Formula & Space group & System & Theory & Remark & Result \\
\hline
hexagonal Sc₂AsTe & P6₃/mmc, No. 194 & - & BEEF-vdW & - & density of states within about 0.4 eV of the Fermi level 0.487 states/eV per atom \\
tetragonal Pb₆SnSe₂Te₅ & I4mm, No. 107 & point defect As(Te) (site 1 of 5), As doping level: 20% & r²SCAN+rVV10 & - & computed widest gap near the Fermi level 0.397 eV; computed gap between filled and empty levels 0.000 eV \\
tetragonal ZnAl(110) surface & P4/mmm, No. 123 & 11.9 Å thick film & rev-vdW-DF2 & - & work function 4.5 eV \\
Cr4GeC2P & P-6m2 & - & DFT (PBEsol) & - & density of states within about 0.4 eV of the Fermi level 0.920 states/eV per atom; spin polarisation near the Fermi level 8.97 %; largest spin moment on one atom 0.582 μB \\
monoclinic Nb₃CN₂(110) surface & P2₁, No. 4 & 8.8 Å thick film & HSE06 hybrid DFT & - & work function 3.7 eV \\
SrCaRhGa & R3m & (11-20) surface, 4.3 Å film & r2SCAN meta-GGA & - & computed band gap 0.0 eV \\
monoclinic Au₂Cu₈Si & C2/m, No. 12 & - & DFT (PBEsol) & - & formation energy -0.1 eV per atom \\
Ba2NF & R-3m & (10-10) surface, 3.4 Å film & DFT (PBEsol) & - & surface energy 0.6 J/m² \\
orthorhombic Ta₅Ru₆Ni(001) surface & Immm, No. 71 & 12.8 Å thick film & r2SCAN meta-GGA & - & mean distance to the nearest neighbour 2.602 Å; distance between the film's outermost nuclei 11.10 Å; shortest distance between two atoms 2.518 Å \\
monoclinic HCrO₂ & Cc, No. 9 & neutral point defect V(O) (site 1 of 2), supercell size: 32 atoms & r²SCAN+rVV10 & - & net spin moment of the cell 0.000 μB; largest spin moment on one atom 2.515 μB \\
cubic TiFeIrGa(110) surface & F4̄3m, No. 216 & 4.2 Å thick film & MACE-MPA-0 (machine-learned potential) & - & surface energy 1.8 J/m² \\
Mg3RhAg2 & P4/mmm & (101) surface, 9.1 Å film & PBEsol+DMFT & - & largest lasting moment of a d shell in the paramagnet 0.038 μB; largest instantaneous moment of a d shell 0.932 μB; mass enhancement of the quasiparticles 1.033 \\
Hg5Zn3Te8 & P1 & neutral Zn-on-Te antisite (site 4 of 8), 32-atom cell, from the pure elements & HSE06 hybrid DFT & doubtful: it includes the strain energy of another functional's geometry & formation energy 2.7 eV \\
TiS & P-6m2 & - & DFT-LDA & - & density of states within about 0.4 eV of the Fermi level 0.375 states/eV per atom \\
rhombohedral LiLuS₂ & R3̄m, No. 166 & point defect N(S), site fraction 1/14 & r2SCAN meta-GGA & - & substitution energy 3.6 eV \\
monoclinic ordered HfSnS₂.₅Se₁.₅ & Pm, No. 6 & point defect As(S) (site 2 of 5), site fraction 1/10 & rVV10 & - & computed gap between filled and empty levels 0.000 eV \\
orthorhombic MoPd₅(010) surface & Cmmm, No. 65 & 5.8 Å thick film & MS-B86bl & - & work function 4.2 eV \\
SrRuSi3 & I4mm & - & DFT (PBEsol) & - & density of states within about 0.4 eV of the Fermi level 0.484 states/eV per atom \\
monoclinic Mg₃ScZr₂ & C2/m, No. 12 & neutral point defect Sc(Zr) (next to 5 Mg, 1 Sc and 6 Zr), supercell size: 36 atoms & r²SCAN+D3(BJ) & - & density of states within about 0.4 eV of the Fermi level 0.864 states/eV per atom \\
tetragonal Ti₅WRu₄ & P4/mmm, No. 123 & - & r2SCAN meta-GGA & - & formation energy -0.7 eV per atom \\
tetragonal Sc₂MoSi₂ & P4/mbm, No. 127 & point defect Nb(Sc), site fraction 1/12 & r2SCAN meta-GGA & - & substitution energy 0.1 eV \\
tetragonal CaPdPtAu₄ & I4̄m2, No. 119 & - & r2SCAN meta-GGA & - & transverse speed of sound in a polycrystal 1.597 km/s; elastic Debye temperature 202.8 K \\
stannite Cu₂HgSnS₄ & - & point defect Ag(Hg), site fraction 1/4 & PET-OMAD-S (machine-learned potential) & - & substitution energy 0.1 eV \\
tetragonal Hf₄CoAg & P4/mmm, No. 123 & point defect Au(Ag), site fraction 1/4 & optPBE-vdW & - & density of states within about 0.4 eV of the Fermi level 0.705 states/eV per atom; spin polarisation near the Fermi level -6.35 %; net spin moment of the cell 1.887 μB; largest spin moment on one atom 0.618 μB \\